Calculations on Cs2AuBi [Cmcm] with DFT (PBEsol) yield a K0 of 12 GPa. With DFT (r2SCAN), we obtain for FeGaAl [P42/mmc] (remark: not the ground state) a K0 of 116 GPa. With DFT (PBEsol), we obtain for cubic MnRhCoAl [P-43m] a K0 of 202 GPa. With DFT (r2SCAN), we obtain for rhombohedral BiOF [R-3m] a K0 of 79 GPa. Calculations on tetragonal In3BiTe2 [I4/mmm] with MACE-MPA-0 (machine-learned potential) yield a K0 of 38 GPa. Calculations on tetragonal Ga4GeSb2Se [I-42m] with PET-MAD-S 1.6 (machine-learned potential) yield a K0 of 52 GPa. With MACE-MPA-0 (machine-learned potential), we obtain for rhombohedral Mg7SnO8 [R-3m] a K0 of 141 GPa. With SevenNet-0 (machine-learned potential), we obtain for trigonal B2Al2NP3 [P3m1] a K0 of 104 GPa. Calculations on cubic VFe3 [Pm-3m] with DFT (LDA) yield a K0 of 303 GPa. Calculations on orthorhombic Sr6ZnIn [Cmmm] with SevenNet-l3i5 (machine-learned potential) yield a K0 of 19 GPa. Calculations on monoclinic BaO6Br2 [C2/c] with hybrid DFT (HSE06) yield a K0 of 22 GPa. With DFT (PBEsol), we obtain for hexagonal CsGeSb [P63mc] a K0 of 28 GPa. Calculations on tetragonal PdNiSi [P4/nmm] with hybrid DFT (HSE06) yield a K0 of 203 GPa. Calculations on tetragonal Re3Pt12Cu [P4/mmm] with DFT (PBEsol) yield a K0 of 299 GPa. With hybrid DFT (HSE06), we obtain for rhombohedral CoNiGeSi3 [R3m] a K0 of 172 GPa. Calculations on ScSiO [R-3m] with MACE-MPA-0 (machine-learned potential) yield a K0 of 69 GPa.